Simulation summary

- lithium manganese mercury oxide Li2Mn2Hg13O3 (Pm, monoclinic): DFT-r2SCAN volume per atom 21.6 A^3/atom